DFT results

## MgHfRhIr (space group F$\bar{4}$3m)
r²SCAN results
Drude plasma frequency: 2.43 eV
rms electron group velocity at E$_{F}$: 5.23 ×10⁵ m/s
λ × ρ$_{0}$: 47.2 ×10⁻¹⁶ Ω m²